At the DFT (PBEsol) level, cubic Laves phase ScFe$_{2}$ shows an average current spin polarisation with electron–phonon scattering alone of -36 %, a maximum current spin polarization in any direction (electron–phonon scattering only) of 36 %, a magnitude of the mean spin polarization P of the phonon-limited conductivity of 36 % and an intrinsic (phonon-limited) resistivity along the easy transport direction at room temperature of 20.83 μΩ-cm.
At the DFT (PBEsol) level, L21 Co$_{2}$FeAl shows an average current spin polarisation with electron–phonon scattering alone of 70 %, a maximum current spin polarization in any direction (electron–phonon scattering only) of 70 %, a magnitude of the mean spin polarization P of the phonon-limited conductivity of 70 % and an intrinsic (phonon-limited) resistivity along the easy transport direction at room temperature of 5.35 μΩ-cm.
According to DFT (PBEsol), Heusler Rh2MnSn (Fm-3m) has an average current spin polarisation with electron–phonon scattering alone of 50 %, a maximum current spin polarization in any direction (electron–phonon scattering only) of 50 %, a magnitude of the mean spin polarization P of the phonon-limited conductivity of 50 % and an intrinsic (phonon-limited) resistivity along the easy transport direction at room temperature of 14.16 μΩ-cm.
According to DFT (PBEsol), LuMn$_{3}$B$_{2}$ (P6/mmm) has an average current spin polarisation with electron–phonon scattering alone of 7 %, a maximum current spin polarization in any direction (electron–phonon scattering only) of 45 %, a magnitude of the mean spin polarization P of the phonon-limited conductivity of 7 % and an intrinsic (phonon-limited) resistivity along the easy transport direction at room temperature of 18.82 μΩ-cm.